Computed values

r2SCAN+U+rVV10 shifted to the HSE06 gap predicts that NiCu3Cl8 (space group C2/m, no. 12) has a refractive index at long wavelengths of 2.00, an electronic permittivity of 4.02, a refractive index at 589 nm of 2.13, a birefringence at long wavelengths of 0.268, a birefringence at 589 nm of 0.317 and an onset of direct absorption at 1 per μm of 2.54 eV.

r2SCAN shifted to the HSE06 gap+SOC predicts that Np2PbO8 (space group C2/m, no. 12) has a refractive index at long wavelengths of 2.47, an electronic permittivity of 6.10, a refractive index at 589 nm of 3.01, a birefringence at long wavelengths of 0.488, a birefringence at 589 nm of 1.198 and an onset of direct absorption at 1 per μm of 2.00 eV.

r2SCAN+U shifted to the HSE06 gap predicts that CoMgAc2O6 (space group Fm-3m, no. 225) has a refractive index at long wavelengths of 2.29, an electronic permittivity of 5.25, a refractive index at 589 nm of 2.43, a Abbe number of 9.7, an onset of direct absorption at 1 per μm of 2.85 eV and a calculated onset above band gap of 0.01 eV.

r2SCAN+rVV10 shifted to the HSE06 gap predicts that AgLaSrTe3 (space group Pnma, no. 62) has a refractive index at long wavelengths of 2.80, an electronic permittivity of 7.85, a refractive index at 589 nm of 3.24, a birefringence at long wavelengths of 0.025, a birefringence at 589 nm of 0.121 and an onset of direct absorption at 1 per μm of 1.98 eV.